Computed values

We ran r2SCAN+U on Ni2Mo3O8 [P63mc] and found that its in-plane (ab) electron effective mass is 29 mₑ and its electron mass parallel to the c-axis is 10 mₑ.
We ran DFT-r2SCAN on TlMgPuO6 [P42nm] and found that its in-plane (ab) electron effective mass is 1.4 mₑ and its electron mass parallel to the c-axis is 3.2 mₑ.
We ran DFT-r2SCAN on Sr2NCl (strontium nitride chloride) [R-3m] and found that its in-plane (ab) electron effective mass is 0.56 mₑ and its electron mass parallel to the c-axis is 0.55 mₑ.
We ran r2SCAN+U+rVV10 on CdNi2Cl6 [P-31m] and found that its in-plane (ab) electron effective mass is 34 mₑ.